ThO2 (110) (fluorite structure) covered by Ti (0001) by r²SCAN+rVV10 (remark: this method failed a lab check: a work of adhesion's change between two substrates) => work of separation (WoS) 1.87 J/m2, work of adhesion (capped at twice the metal surface energy) 1.87 J/m2, Young's contact angle 103 deg
cubic Ta (110) covered by tetragonal CrO2 (100) by r²SCAN+rVV10 => work of interfacial separation 4.53 J/m2, closest atomic contact across the interface 1.99 Å, work function difference (film minus the substrate) 1.56 eV
4H SiC (10-10) covered by tetragonal W5Si3 (100) by r²SCAN+rVV10 (remark: this method failed a lab check: work of separation) => work of interfacial separation 2.59 J/m2
orthorhombic BaTiO3 (100) covered by cubic CaS (100) by r²SCAN+rVV10 => work of interfacial separation 1.78 J/m2, closest atomic contact across the interface 2.43 Å, interface dipole (ID) -0.248 eV
cubic OsSi (110) covered by cubic SiGe (110) by r²SCAN+rVV10 => work of interfacial separation 2.74 J/m2, closest atomic contact across the interface 2.27 Å, interface dipole (ID) -0.643 eV
MgTiO3 (10−14) (ilmenite structure) covered by Nb (110) by r²SCAN+rVV10 (remark: this method failed a lab check: a work of adhesion's change between two substrates) => work of separation (WoS) 1.84 J/m2, work of adhesion (capped at twice the metal surface energy) 1.84 J/m2, Young's contact angle 105 deg
Cmcm YGe(010) on Pbcn CaB2O4(001) by r²SCAN+rVV10 (remark: this method failed a lab check: work of separation) => work of interfacial separation 0.730 J/m2
F-43m ScNiBi(110) on R-3c LaAlO3(10-14) by r²SCAN+rVV10 => work of interfacial separation 1.61 J/m2, closest atomic contact across the interface 2.04 Å, interface dipole (ID) 1.06 eV
orthorhombic AlGaN2 (010) [wurtzite (10-10)] covered by trigonal Ta2C (10-10) by r²SCAN+rVV10 (remark: this method failed a lab check: work of separation) => work of interfacial separation 4.67 J/m2
cubic Y3Al5O12 (100) covered by cubic KCl (100) by r²SCAN+rVV10 => work of interfacial separation 0.672 J/m2, closest atomic contact across the interface 2.25 Å, interface dipole (ID) -0.971 eV
cubic KTaO3 (100) covered by hexagonal Zr2InN (0001) by r²SCAN+rVV10 (remark: this method failed a lab check: work of separation) => work of interfacial separation 0.910 J/m2
I41/a BaMoO4(001) on P213 ZrOS(100) by r²SCAN+rVV10 => work of interfacial separation 1.51 J/m2, closest atomic contact across the interface 2.15 Å, interface dipole (ID) -1.46 eV